Simulation summary

compound  system  method  remark  core-level Zr 3d5/2 binding energy (from the vacuum level of the adsorbate-free surface, calibrated to one measured line) [eV]
clean (-111)-oriented monoclinic ZrO₂ surface  surface Zr atom (bonded to 6 O, and to Cl of the adsorbate; 1.3 Å below the adsorbate-free surface's top heavy atom; one of 4 alike) beside reacted SiMeCl3 (split into CH3Cl2Si (on O and Zr) and Cl (on Zr)), θ = 0.75 nm⁻²  HSE06 ΔSCF on r2SCAN+rVV10 geometries  its lab check passed, but had no case like this; its calibration, in a metal, may not carry over; other products may be lower; less sure for a transition metal in a compound  186.85